Simulation summary

1. Re3Ru [P21/m]: PET-OMat-S (machine-learned potential) lowest optical phonon at the zone centre (negative if imaginary) 80.84 cm⁻¹
2. AgCo3Cu4 [Pmm2], with the lattice vectors of Pt3AgCu4: DFT (LDA) density of states within about 0.2 eV of the Fermi level 0.947 states/eV per atom, spin polarisation near the Fermi level -61.24 %, largest spin moment on one atom 1.601 μB
3. Sb3S3O2 [I4/mmm], -4.5% biaxial strain in the (001) plane: r²SCAN+D3(BJ) volume 17.8 Å³/atom
4. HfPtGe [Pnma], +0.5% biaxial strain in the (010) plane: DFT-PBEsol volume 16.6 Å³/atom
5. Cl7FeTe [P1], at 2 GPa: rev-vdW-DF2 calculated band gap 0.97 eV
6. NiAs-type barium monoxide, at 8 GPa: TASK (remark: doubtful) hole mass (harmonic mean over directions) 1.058 m_e
7. Al2Ti2O7 [C2/m]: SevenNet-l3i5 (machine-learned potential) volume 11.7 Å³/atom
8. Fe2Ni3Pt2 [Cmmm], [100] axis strained uniaxially by +0.5%: DFT-PBEsol lattice constant a 3.862 Å, lattice constant b 17.16 Å, lattice constant c 2.589 Å, density 13.12 g/cm³, mean distance to the nearest neighbour 2.426 Å, shortest distance from Pt to its first shell of neighbours 2.521 Å
9. AsMn2Na3O6 [C2/m]: DFT (r2SCAN) electron effective mass 0.43 m_e
10. hexagonal lanthana [P-3m1], uniaxially strained by +2% along [11-20], zero transverse strain: LAK energy relative to the unstrained cell 3.842 meV/atom, uniaxial stress, positive in tension 3.882 GPa
11. Ir2NiW3 [P4/mmm]: MS-B86bl density of states within about 0.2 eV of the Fermi level 0.647 states/eV per atom
12. AgMoNb2Ru4 [P4/mmm], biaxially strained by -1% in the (001) plane: rMS-RPBEl calculated band gap 0.00 eV
13. GaGeNaSe4 [I-4]: hybrid DFT (HSE06) calculated band gap 3.12 eV
14. Ge3VZr4 [I4/mcm]: PET-OMat-S (machine-learned potential) formation energy -0.71 eV/atom
15. FeHf2Mn3 [R-3m]: GAM (remark: doubtful: it includes the strain energy of another functional's geometry) formation energy 0.04 eV/atom
16. Pd2Pt2Al [I4/mmm], +3% uniaxial strain along [100], other dimensions held: MS-PBEl density of states within about 0.2 eV of the Fermi level 1.021 states/eV per atom
17. Ni3S [C2/m], at 15 GPa: DFT (r2SCAN) density of states within about 0.2 eV of the Fermi level 0.834 states/eV per atom
18. CuLa2MnSi4 [Amm2]: PBEsol+DMFT largest lasting moment of a d shell in the paramagnet 2.098 μB, largest instantaneous moment of a d shell 2.633 μB
19. cadmium diarsenide [I4122], biaxially strained by -1% in the (110) plane: WC volume 24.6 Å³/atom
20. S3SeWZr [Pm]: hybrid DFT (HSE06) calculated band gap 0.00 eV
21. Al2GaP3 [Cc], [100] axis strained uniaxially by -1%: hybrid DFT (HSE06) volume 20.3 Å³/atom
22. rock salt gallium(II) telluride [Fm-3m], uniaxially strained by +1.5% along [001], zero transverse strain: DFT (r2SCAN) mean distance to the nearest neighbour 2.930 Å, shortest distance from Te to its first shell of neighbours 2.930 Å, longest distance from Te to its first shell of neighbours 2.974 Å
23. S6SnTaV [P-31m]: HSE12s (remark: not the ground state) largest spin moment on one atom 1.773 μB
24. MgHf2Ni4Al [P-3m1], +1% biaxial strain in the (10-10) plane: r²SCAN+rVV10 calculated band gap 0.00 eV
25. W4S7Te [P3m1]: rVV10 formation energy -0.75 eV/atom
26. Cr3GaC2 [P63/mmc]: hybrid DFT (HSE06) (remark: doubtful) volume 11.3 Å³/atom
27. Cd3Mg2O6Zn [P2/m], [010] axis strained uniaxially by -1.5%: SevenNet-l3i5 (machine-learned potential) volume 12.3 Å³/atom
28. OTi2Zr2 [P4/mmm], biaxially strained by +1.6% in the (110) plane: OFR2 reflectance at 589 nm 60.13 %, refractive index at 589 nm 3.116, extinction coefficient at 589 nm 3.784, refractive index at 193 nm 1.025, extinction coefficient at 193 nm 1.866
29. AgAl4IrSc2 [Amm2]: DFT (LDA) (remark: doubtful: it includes the strain energy of another functional's geometry) formation energy -0.66 eV/atom
30. CaMgO4 [R-3], P-1 order with 50% unlike pairs: MACE-MPA-0 (machine-learned potential) shear modulus (Hill average) 44.26 GPa, Young's modulus (Hill average) 116.6 GPa, highest zone-centre vibration of the computed cell 789.8 cm⁻¹, energy relative to the P21/c order 24.33 meV/atom, Poisson's ratio (Hill average) 0.318, longitudinal speed of sound in a polycrystal 7.364 km/s
31. Sn2SeTe [Pmn21]: rev-vdW-DF2 volume 29.9 Å³/atom
32. Ca2Pt [Fm-3m]: DFT (r2SCAN) density of states within about 0.2 eV of the Fermi level 0.233 states/eV per atom, mean Fermi velocity 4.837 10⁵ m/s